Simulation summary

Task: estimate the DFT (r2SCAN) result for a (010)-oriented BiCaO2Cl surface (space group P2_1/m, No. 11) (t_film = 6.1 Å).
Answer: E_surf 0.64 J m-2

Q: What does PET-MAD-S 1.6 (machine-learned potential) give for Pt2La2Si3Ge (space group Amm2, No. 38)?
A: The shear modulus (VRH average) is 46.27 GPa, the VRH Young's modulus is 119.5 GPa, the maximum zone-centre phonon frequency ω_max of the modelled cell is 328.7 cm^-1, the formation energy referenced to the Cmcm phases of LaPtGe2 and LaPtSi2 is -18.81 meV per atom, the Poisson's ratio (Hill) is 0.291 and the polycrystalline longitudinal sound velocity is 4.283 km/s.

Q: What does DFT (r2SCAN) give for a (0001)-oriented In3Ti3Sc surface (space group P6_3/m, No. 176) (t_film = 9.4 Å)?
A: The mean density of states in a window of roughly ±0.2 eV centred on EF is 1.018 states/eV per atom.

Q: What does hybrid DFT (HSE06) give for Al5NAs4 (space group Cm, No. 8)?
A: The minimum nearest-neighbour distance is 1.907 angstrom.

Q: What does hybrid DFT (HSE06) give for neutral aluminum on the boron site in AlGaBP3 (space group P3m1, No. 156) (54-site supercell)?
A: The mean outward NN displacement Δr around the defect is 0.260 angstrom and the largest displacement of a host atom is 0.289 angstrom.

Task: estimate the DFT (r2SCAN) result for neutral bromine on the bismuth site in BiCaBaBr (space group R-3m, No. 166) (32-site supercell).
Answer: total spin moment ms of the cell 2 μB and maximum site-projected spin moment 0.107 μB

Q: What does EAM (force field) give for a (100)-oriented Au2Pd6Zr surface (space group C2/m, No. 12) (t_film = 4.2 Å)?
A: The E_surf is 1.58 J m-2.

Task: estimate the PET-OMAD-S (machine-learned potential) result for the neutral hafnium vacancy (site 1 of 2) in MoZr2Hf2C5 (space group R3m, No. 160) (30 atoms per supercell, pure elements as reference).
Answer: energy of formation 9.39 eV

Task: estimate the WC result for the neutral scandium vacancy in a sheet of BiScTe3 (35 atoms per supercell, pure elements as reference) (remark: doubtful: it includes the strain energy of another functional's geometry).
Answer: energy of formation 5.30 eV

Task: estimate the PET-OMat-S (machine-learned potential) result for a (11-20)-oriented NiPdPtFe surface (space group R3m, No. 160) (t_film = 5.3 Å).
Answer: E_surf 1.94 J m-2

Task: estimate the DFT (PBEsol) result for C substituting for N (site 2 of 7) in YSc5AlN7 (space group Cm) (1 in 14) (remark: doubtful: it relaxed to a cell whose proportions differ from the given one's by over 8%).
Answer: total spin moment ms of the cell 0.120 μB and maximum site-projected spin moment 0.045 μB

Task: estimate the PET-MAD-S 1.6 (machine-learned potential) result for Ag4Au (space group I4/m, No. 87) (remark: without LO-TO splitting).
Answer: maximum zone-center phonon frequency (no LO-TO splitting) 139 cm^-1

Q: What does DFT (PBEsol) give for a (11-20)-oriented LaCaAsSe surface (space group R3m, No. 160) (t_film = 12.8 Å)?
A: The E_vac − E_CBM is 3.22 eV.

Q: What does DFT (PBEsol) give for ordered MgSe0.8Te0.2 (space group I4/m, No. 87)?
A: The average volume per atom is 21.3 Å³ per atom.

Q: What does DFT (r2SCAN) give for YLuBi2O8 (space group C2)?
A: The shear modulus (VRH average) is 59.24 GPa, the VRH Young's modulus is 156.3 GPa, the Poisson's ratio (Hill) is 0.320, the polycrystalline longitudinal sound velocity is 5.082 km/s, the isotropic aggregate VS is 2.616 km/s and the elastic Debye temperature θD is 371.4 K.

Task: estimate the r²SCAN+SOC result for scandium replacing platinum in L12 Cu3Pt (1 of 8 replaced) (remark: doubtful: it includes the strain energy of another functional's geometry).
Answer: substitution energy E_sub 0.02 eV

Task: estimate the DFT (r2SCAN) result for a (0001)-oriented NiMn3 surface (space group P6_3/mmc, No. 194) (t_film = 7.8 Å).
Answer: mean nearest-neighbour (NN) spacing 2.314 angstrom, slab thickness d between the centres of the outermost atoms 5.976 angstrom and minimum nearest-neighbour distance 2.268 angstrom

Q: What does r²SCAN+rVV10 give for V3Ca2O8 (space group C2/m, No. 12) (remark: doubtful: it includes the strain energy of another functional's geometry)?
A: The formation energy is -2.97 eV atom⁻¹.

Task: estimate the hybrid DFT (HSE06) result for AlV2Ti3 (space group Cmmm, No. 65) (remark: doubtful: it relaxed to a cell whose proportions differ from the given one's by over 8%).
Answer: average volume per atom 15.5 Å³ per atom

Task: estimate the PET-OMat-S (machine-learned potential) result for Sn2SiGeN4 (space group Cm, No. 8).
Answer: average volume per atom 13.7 Å³ per atom

Task: estimate the DFT (PBEsol) result for neutral aluminum on the indium site in Al5InP2As4 (space group P3m1, No. 156) (48-site supercell).
Answer: computed widest DOS gap near the Fermi level EF 0.833 eV and computed energy gap between occupied and unoccupied states 0.833 eV

Task: estimate the DFT (PBEsol) result for a (100)-oriented scandium nickel borocarbide surface (space group I4/mmm, No. 139) (t_film = 8.4 Å).
Answer: E_surf 2.60 J m-2

Task: estimate the DFT (PBEsol) result for PbMg2S3 (space group P-3m1, No. 164).
Answer: average volume per atom 20.1 Å³ per atom

Q: What does hybrid DFT (HSE06) give for the (11-20) surface of Nb4B2SnGe (space group P-6m2) (4.9 Å film)?
A: The computed Eg is 0.00 eV.